| crystal | symmetry | system | theory | remark | result |
|---|---|---|---|---|---|
| Ta3ZrC4 | Pmmm | - | SOGGA | - | mean density of states in a window of roughly ±0.2 eV centred on EF 0.320 states/eV per atom |
| MnNi2Al | Fm-3m | - | PET-OMat-S (machine-learned potential) | - | V/N 12.0 Å3/atom |
| Ca2PdZn2 | Immm | - | DFT-r2SCAN | - | minimum optical phonon frequency ω_min at the Γ point (imaginary modes negative) 77.25 1/cm; electron-phonon mass enhancement parameter λ 0.413; electronic mean free path at T = 300 K 7.867 nm |
| Y2ZnAl | Fm-3m | - | OFR2 | - | mean density of states in a window of roughly ±0.2 eV centred on EF 0.592 states/eV per atom; average band velocity magnitude at EF 3.817 10⁵ m/s |
| CaCu2Ga3 | P6/mmm | - | DFT-r2SCAN | - | electron-phonon resistivity at 300 K 10.7 micro-ohm cm |
| fluorite-type PtSn2 | Fm-3m | - | DFT-HSE06 | - | E_form -0.53 eV per atom |
| MgLa2SnO6 | R-3 | - | HISS | - | theoretical band-gap energy 7.09 eV |
| TaW2Mo | Immm | pressure: 8 GPa | DFT (LDA) | - | V/N 15.3 Å3/atom |
| Ta2W3C5 | Amm2 | - | HSEsol+SOC | - | theoretical band-gap energy 0.00 eV |
| BaSnS2 | Pm | - | DFT-r2SCAN | - | minimum optical phonon frequency ω_min at the Γ point (imaginary modes negative) 65.50 1/cm; mean κ_lat (T = 300 K) 2.303 W/m·K; isotropic average of the lattice thermal conductivity tensor at 300 K in the absence of isotopic disorder 2.337 W/m·K |
| RbNa2NbO4 | I-42m | - | DFT-PBEsol | - | average electron effective mass 0.65 m_e |
| BeZn4SeTe4 | Imm2 | +1% biaxial strain in the (100) plane | DFT-PBEsol | doubtful | static dielectric constant 11.0 |